Calculated properties

r2SCAN+rVV10 gives NaNp3S8Tl4 (space group R-3m, rhombohedral) a minimum Np–S interatomic distance of 2.72 angstrom, a minimum Na–S interatomic distance of 2.86 angstrom and a minimum Tl–S interatomic distance of 3.14 angstrom.
r2SCAN+rVV10 gives C17H15BrO (space group P2_1, monoclinic) a minimum H–O interatomic distance of 0.99 angstrom, a minimum C–H interatomic distance of 1.08 angstrom, a NN C–C separation of 1.34 angstrom and a minimum C–Br interatomic distance of 1.90 angstrom.